First-principles data

Calculations on interstitial H near the interface of SiO<sub>2</sub> with the ±c faces of 4H-SiC (1.6 Å into the amorphous SiO2 from interface 1, the Si face, (0001), of 4H-SiC against SiO2, bonded to 1 O at charge +1, bonded to 1 Si at charge -1) with TASK (remark: one site in one model; shallow levels aren't counted; its depth differs with its charge) yield a thermodynamically stable charge state with E<sub>F</sub> at the 4H-SiC valence band maximum of 1 e and a q at E<sub>F</sub> = E<sub>CBM</sub> (4H-SiC) of -1 e.